* Ba₃Cu₆SiGe₂ in C2/m, C2/m ordered phase, 56% dissimilar pairs: PBEsol formation enthalpy -0.27 eV/atom
* Au₂CuSn₄ in C2/m, under 1 GPa pressure: PBEsol average DOS within approximately ±0.2 eV of the Fermi level 0.323 states/eV per atom
* TlSbSe₂ in R3̄m: PET-OMat-S (machine-learned potential) formation enthalpy -0.36 eV/atom
* K2TiBr4I2 in C2/m, at 6 GPa: DD-r2SCANH strong optical absorption onset E_onset at 10 μm⁻¹ 2.385 eV, reflectance at 589 nm 22.96 %, n at 589 nm 2.840, extinction coefficient κ (λ = 589 nm) 0.012, n at 193 nm 1.913, extinction coefficient κ (λ = 193 nm) 0.438
* MgTaCo2 in Fm-3m, on the lattice of MgTaIr2: r2SCAN reflectance at 589 nm 58.53 %, n at 589 nm 4.894, extinction coefficient κ (λ = 589 nm) 3.530, n at 193 nm 1.456, extinction coefficient κ (λ = 193 nm) 1.783
* TiNi₂Al in Fm3̄m, (001) in-plane biaxial strain of +0.8%: MACE-MPA-0 (machine-learned potential) strain-induced change in total energy 0.640 meV/atom, direction-averaged in-plane stress σ_ip (positive for tension) 1.030 GPa
* W₂RuAl₃ in R3̄m: r2SCAN atomic volume 14.4 Å³ per atom
* Mo₂Ru in I4/mmm: PBEsol+DMFT highest long-lived on-site d-electron moment in the paramagnetic (PM) phase 0.197 Bohr magnetons, largest instantaneous d-electron local moment 1.753 Bohr magnetons, quasiparticle mass enhancement 1.184
* Ga₄Al₂AsSb₅ in C2: HSE06 electron band mass 0.07 m0
* PbSiC₂ in Pmm2, under 1 GPa pressure: r2SCAN+rVV10 average DOS within approximately ±0.2 eV of the Fermi level 0.304 states/eV per atom
* Ru₆CuRhAl₁₆ in C2/m: PBEsol atomic volume 13.8 Å³ per atom
* KSbI₄ in C2/m: rev-vdW-DF2 formation enthalpy -1.00 eV/atom